InGaTe₃ (space group P2₁/c, no. 14) | r2SCAN+rVV10 | hole mass (at 9° from the normal to the bc plane): 0.36 m_e | hole mass (at 9° from c): 1.4 m_e | hole mass (along b): 1.5 m_e
RbHgRhF₆ (space group P312, no. 149) | DFT-r2SCAN | hole mass (in the ab plane): 34 m_e
ordered Rb₀.₅K₁.₅CuP (space group Pm, no. 6) | r2SCAN+rVV10 | hole mass (along b): 3.1 m_e | hole mass (at 4° from [101]): 3.3 m_e | hole mass (at 7° from [10−1]): 7.5 m_e
C₁₂H₈N₆ (space group P2₁/c, no. 14) | r2SCAN+rVV10 | hole mass (along b): 2.6 m_e | hole mass (along a): 11 m_e
Na₂Pt(BO₃)₂ (space group R3̄, no. 148) | DFT-r2SCAN | hole mass (in the ab plane): 3.1 m_e | hole mass (along c): 2.6 m_e
K₃MoO₃(PO₄) (space group C2/m, no. 12) | DFT-r2SCAN | hole mass (at 2° from a): 11 m_e
La₄N₂Se₃ (space group C2/m, no. 12) | r2SCAN+rVV10 | hole mass (at 17° from the normal to the ab plane): 1.0 m_e | hole mass (along b): 1.5 m_e | hole mass (at 17° from a): 4.6 m_e
Cs2MnSe2 (space group Ibam) | r2SCAN+rVV10 | hole mass (along c): 2.9 m_e | hole mass (along a): 6.3 m_e
Sr2B2O5 (space group Immm) | DFT-r2SCAN | hole mass (along c): 1.1 m_e | hole mass (along b): 1.6 m_e | hole mass (along a): 8.8 m_e
Cs₂PbCdO₄ (space group I4̄, no. 82) | DFT-r2SCAN | hole mass (in the ab plane): 3.3 m_e | hole mass (along c): 1.5 m_e
ordered Cs₀.₅Rb₀.₅CuF₄ (space group I4̄, no. 82) | DFT-r2SCAN | hole mass (in the ab plane): 39 m_e | hole mass (along c): 29 m_e
NaRhF₆ (space group C2/m, no. 12) | DFT-r2SCAN | hole mass (at 22° from [101]): 7.7 m_e | hole mass (at 13° from [10−1]): 15 m_e | hole mass (along b): 21 m_e
CsPrSiO₄ (space group P2₁/m, no. 11) | DFT-r2SCAN | hole mass (along b): 7.9 m_e | hole mass (at 7° from the normal to the bc plane): 11 m_e | hole mass (at 7° from c): 29 m_e
C₄H₁₀O₂SSn (space group Pnma, no. 62) | r2SCAN+rVV10 | hole mass (along b): 1.6 m_e | hole mass (along c): 6.6 m_e
Ba₂CuO₂Br (space group R3̄m, no. 166) | r2SCAN+rVV10 | hole mass (in the ab plane): 8.2 m_e
C₃H₆N₈O₃ (space group P2₁/c, no. 14) | r2SCAN+rVV10 | hole mass (at 2° from the normal to the bc plane): 4.1 m_e | hole mass (at 2° from c): 8.8 m_e | hole mass (along b): 18 m_e
LiBrF₄ (space group C2/c, no. 15) | DFT-r2SCAN | hole mass (at 22° from the normal to the ab plane): 9.7 m_e | hole mass (along b): 12 m_e | hole mass (at 3° from [10−1]): 16 m_e
Ag2MoO5 (space group C2/c) | DFT-r2SCAN | hole mass (at 8° from c): 0.46 m_e | hole mass (along b): 4.0 m_e | hole mass (at 8° from the normal to the bc plane): 6.1 m_e
RbCuMoBr6 (space group C2) | r2SCAN+U+rVV10 | hole mass (along a): 7.3 m_e | hole mass (along b): 50 m_e
LiCmCl₄ (space group I4₁/a, no. 88) | DFT-r2SCAN | hole mass (in the ab plane): 3.6 m_e | hole mass (along c): 3.6 m_e
Nd₃MnGaS₇ (space group P6₃, no. 173) | DFT-r2SCAN | hole mass (in the ab plane): 2.5 m_e | hole mass (along c): 2.2 m_e
K4GeBr6 (space group P4/mnc) | r2SCAN+rVV10 | hole mass (in the ab plane): 20 m_e | hole mass (along c): 0.32 m_e
CuFeV2O7 (space group C2) | r2SCAN+U | hole mass (at 24° from the normal to the ab plane): 13 m_e | hole mass (along b): 14 m_e
Na₂RaCoV₂O₈ (space group P3̄, no. 147) | r2SCAN+U | hole mass (in the ab plane): 3.5 m_e | hole mass (along c): 5.8 m_e